Simulation summary

MFM capacitor of P4mm-phase PbZr0.5Ti0.5O3 (001) with its O-terminated RuO2(101) top and bottom electrodes shorted, 11 cation planes thick, ending in PbO, ordered alloy, rutile RuO2 strained to fit the film, single domain by r²SCAN+rVV10 (remark: not checked against measurements; the electrode is strained by up to 5.5%; an interface reacted) → P_z(film center)/P_z(bulk) 88 %
tetragonal (P4mm) PbTiO3(001) sandwiched between short-circuited Pt(001) electrodes, 17 cation planes thick, ending in TiO2, fcc Pt strained to fit the film, abrupt single-domain model by r²SCAN+rVV10 (remark: not checked against measurements) → P_z(film center)/P_z(bulk) 93 %